First-principles data

We ran r²SCAN+rVV10 on the band of the antisymmetric Si-C stretch of CH3 bonded to Si (mixed with the symmetric Si-N stretch of NH bonded to two Si; the higher in wavenumber of 2 such; one mode per cell) at the reacting site after the step N-H* + SiMe3(NMe2) → N-SiMe3* + HNMe2 on α-cristobalite SiO2(101) with 4.9 NH2 per nm² (1.6 nm² cell) (remark: such values missed their lab check in r2SCAN+rVV10; one of several forms of this termination; the product may have lower forms) and found that its harmonic frequency is 723 cm-1. We ran HISS on the hydrogen interstitial (H_i) in the vicinity of the monolayer MoS2/a-Al2O3 interface (depth of 5.7 Å in amorphous Al2O3 from interface 2, 1 O neighbor(s) in charge state +1, 2 Al neighbor(s) in charge state -1) (remark: one site in one model; a metastable level in HSE06; the same calculation in HSE06 missed its lab check) and found that its energy separation from the monolayer MoS2 VBM up to the (0/-1) transition level is 0.44 eV. When the reaction AlH3(N(CH3)3)* → AlH3* + N(CH3)3* on Al-terminated NiAl(100) is calculated with r²SCAN+rVV10//rev-vdW-DF2 (remark: the same calculation in rev-vdW-DF2 missed its lab check), the E_a from the adsorbed reactant is 1.27 eV and the TS energy vs. gas-phase reactant is -1.90 eV. We ran HSE06-D3(BJ)//r²SCAN+rVV10 on the reaction Sc(Me2amd)2* + H(Me2amd)(g) → Sc(Me2amd)3* + H* (on O) (Me2amd = N,N'-dimethylacetamidinate) at a top Sc atom (originally bonded to 5 O) on bare (111) facet of bixbyite-structured Sc2O3 (periodic surface cell, 1.67 nm² in area) (remark: not checked against measurements; a state may be metastable) and found that its ΔE of ligand uptake is -0.24 eV. When the reaction AlH(N(CH3)2)* → Al(N(CH3)2)* + H* on Al-terminated D023-ZrAl3(110) is calculated with r²SCAN+rVV10//rev-vdW-DF2 (remark: this method puts whole depositions too far uphill), the ΔE_r (each adsorbed species calculated separately) is 0.28 eV. We ran r²SCAN on HSE06 geometries on vanadium replacing silicon in 3C-SiC (3C, Q = 0, total spin 1/2, approximately D_2d site symmetry) and found that its spin population summed over all C atoms is -0.05 electrons, its spin population summed over all Si atoms is 0.08 electrons and its spin population summed over all V atoms is 0.97 electrons. We ran rev-vdW-DF2 on an ordered monolayer of the alcohol C12H26O (R-OH → RO* + ½ H2, R = dodecyl) on Pt(111) (clean surface) (5 molecules/nm², 1 per cell) (remark: this kind of calculation missed its lab check; such tilts were far too large) and found that its tilt angle of the tails relative to the surface normal is 34 °. When N on O's site next to Y on Ge's site in alpha-quartz GeO2 [P3121] (charge 0, spin 1, about C1 symmetry, nucleus: Ge with 3 O at 1.74 Å and 1 N at 1.87 Å, 1.87 Å from the atom with the most spin) is calculated with hybrid DFT (HSE06) (remark: the isotropic part lacks core polarization), the a_iso(⁷³Ge) is 21.3 MHz and the anisotropic ⁷³Ge hyperfine coupling constant b (A∥ = a + 2b) is 0.60 MHz. We ran DFT (r2SCAN) on Mg on Ti's site next to interstitial H in rutile TiO2 [P42/mnm] (charge -1, C1 symmetry, atom: the defect's H, with 1 O and 1 Ti as neighbours) (remark: the perfect host has unstable modes in r2SCAN) and found that its O–H–Ti bond angle is 63 °, its d(H···O) to the closest acceptor that O–H points towards is 2.09 Å, its donor–acceptor distance d(O···O) for the closest acceptor faced by O–H is 3.06 Å and its θ(O-H...O) to the closest acceptor in front of the O-H bond is 170 °. We ran RPBE on rescaled r²SCAN geometries on a free-standing [010] NW (diameter 0.61 nm) of Ru2Si [Pnma] (9-atom Ru6Si3 repeat unit) and found that its max. site magnetic moment is 1.27 μ_B, its minimum local magnetic moment (negative if antiparallel to the largest) is -0.02 μ_B and its summed site magnetic moments Σm_i per 9-atom cell is 3.75 μ_B. When AlI3(ads) on (Al,Co)-terminated CoAl(110) with preadsorbed Al (14.3 nm⁻²) (slab area 0.91 × 10⁻¹⁴ cm² per cell) is calculated with rev-vdW-DF2 (remark: this method missed its lab check on clean surfaces; an adsorbate has partly split; it may split as it lands; a ligand has nearly left the adsorbed molecule), the adsorption energy difference from the bare surface (positive if weaker) is 0.80 eV. When cleavage of Si(SiH3)F2-H at the Si-H bond by F⁻ in the presence of NH4⁺ in aqueous solution, as a model of silicon (1 M pre-complexed etchant, +3 explicit H2O, associative route) is calculated with PBE0-D3(BJ)/SMD//B3LYP-D4 (remark: this method missed its lab check; the change with temperature is unreliable), the log10 k (Eyring, per bond, k in s⁻¹, 80 °C, 1 M preassociated etchant) is 0.4.